Calculated properties

compound; symmetry; system; functional; remark; result
tetragonal La3 Mn2 N6(118) slab; I4/mmm; -; r2SCAN; -; surface energy γ 1.0 J/m²
Zr2Mn5Sn3; P4/nmm; -; r2SCAN; the magnetic order is undecided; "max. atomic moment 4.04 μB; magnetic polarization J 0.43 T; unsigned degree of spin polarisation at EF 25 %; ferromagnetic stabilization energy relative to the lowest competing magnetic order -67 meV per magnetic atom"
orthorhombic C1 Cr1 Ti3; Cmcm; -; r2SCAN; -; V/N 14 Å³/atom
cubic La3 N4 Zr1; I-43m; -; r2SCAN; -; magnetization M 0.0 Bohr magnetons per atom
cubic Al1 Fe2 Pa1; Fm-3m; -; r2SCAN; -; "max. atomic moment 2.48 μB; magnetic polarization J 0.71 T; unsigned degree of spin polarisation at EF 26 %; ferromagnetic stabilization energy relative to the lowest competing magnetic order 27 meV per magnetic atom"
monoclinic O8 Ru3; P21/c; -; r2SCAN; -; "shear modulus of elasticity 100 GPa; tensile modulus 242 GPa"
orthorhombic Ga1 Ru1 Sb2; Cmce; without spin polarization; r2SCAN+rVV10; -; "density 8.11 g/cm³; atomization energy per atom 3.94 eV per atom; electronic density of states at the Fermi level N(EF) 0.475 per eV per atom"
monoclinic Y2Mn2Cm2O5Te2F2; C2; -; r2SCAN; -; "density 7.43 g/cm³; atomization energy per atom 5.78 eV per atom"